| crystal | theory | remark | segregation energy relative to the most stable site in bulk Cu (negative = favourable) [eV] |
|---|---|---|---|
| Ni diffusion along the Σ5 (001) twist grain boundary in fcc Cu | DFT-PBEsol | the same calculation in r2SCAN missed its lab check; may depend on the cell's width | 0.02 |